First-principles data

DFT-r2SCAN run on ordered Y2Mg0.5Zn0.5Ag(10-11) (R-3m), half a layer of Mg termination above Y finished: surface formation energy = 1.2 J/m²
DFT-r2SCAN run on La3AuSiS7(11-20) (P6_3), La termination above S, La and 2 S finished: surface formation energy = 0.8 J/m²
r²SCAN+rVV10 run on PbSe(10-10) (P6_3mc), Se termination above 2 Pb finished: surface formation energy = 0.5 J/m²
DFT-r2SCAN run on BaZn(CO3)2(0001) (R-3), half a layer of Zn termination above CO3 finished: surface formation energy = 0.5 J/m²
DFT-r2SCAN run on GeSi15 (P-1), (113) surface, ending in GeSi15 over GeSi15 finished: surface formation energy = 1.5 J/m²
DFT-r2SCAN run on Mg(OH)F(1 0 0) (Pnma), F termination above Mg finished: surface formation energy = 0.8 J/m²
DFT-r2SCAN run on La2NCl3(1 1 0) (Ibam), half a layer of Cl termination above Cl finished: surface formation energy = 0.4 J/m²
r²SCAN+rVV10 run on Eu2PI(0001) (R-3m), half a layer of I termination above Eu finished: surface formation energy = 0.6 J/m²
DFT-r2SCAN run on CaF2-type NiSi2(1 1 0), NiSi2 termination above NiSi2 finished: surface formation energy = 1.2 J/m²
DFT-r2SCAN run on C15 CaNi2(1 0 0) (Fd-3m), half a layer of Ni termination above Ca finished: surface formation energy = 1.3 J/m²
DFT-r2SCAN run on Sc2Fe(0 0 1) (I4/mmm), Sc termination above Fe finished: surface formation energy = 0.9 J/m²
r²SCAN+rVV10 run on AlCl3(0 0 1) (C2/m), 3 Cl termination above 2 Al finished: surface formation energy = 0.1 J/m²
r²SCAN+rVV10 run on PbSe3(1 0 0) (P2_1/m), Se termination above Se and Pb finished: surface formation energy = 0.3 J/m²
DFT-r2SCAN run on Ca5Pt3 (I4/mcm), (100) surface, ending in Ca over Pt finished: surface formation energy = 0.9 J/m²
DFT-r2SCAN run on CaAu2(0 1 1) (Imma), CaAu termination above Au finished: surface formation energy = 0.8 J/m²
DFT-r2SCAN run on B-type AlP3O9 (P21/c), (100) surface, ending in 2 O over Al finished: surface formation energy = 0.7 J/m²
DFT-r2SCAN run on Nb2BN(0 1 0) (Cmcm), N termination above Nb finished: surface formation energy = 1.7 J/m²
r²SCAN+U run on CoSn2O5(1 0 0) (Cmcm), CoSn2O5 termination above CoSn2O5 finished: surface formation energy = 1.0 J/m²
r²SCAN+rVV10 run on InGeTe2(10-11) (R-3m), half a layer of Ge termination above Te finished: surface formation energy = 0.4 J/m²
DFT-r2SCAN run on Sn5O2(PO4)2 (P-1), (110) surface, ending in O over Sn finished: surface formation energy = 0.2 J/m²
r²SCAN+rVV10 run on AuIn4S3(1 0 0) (Pmmn), AuIn4S3 termination above AuIn4S3 finished: surface formation energy = 0.5 J/m²
DFT-r2SCAN run on Ag3In(PO4)2 (C2/m), (110) surface, ending in AgO (out of AgPO) over P (out of AgPO) and 2 O finished: surface formation energy = 0.8 J/m²
DFT-r2SCAN run on Sc2AlSi2(1 1 0) (P4/mbm), half a layer of Al termination above Sc finished: surface formation energy = 1.5 J/m²
r²SCAN+rVV10 run on La6OsI10(0 1 0) (P-1), I termination above I and LaI finished: surface formation energy = 0.2 J/m²